r²SCAN+D3(BJ) run on Sb6Se2Te7 (space group C2/m, #12), free-standing 2D crystal, layer count 2 finished: average nearest-neighbor distance ⟨d_NN⟩ = 2.913 Å, vertical height h between the lowest and highest atoms = 17.71 Å, average spacing between adjacent layers = 10.25 Å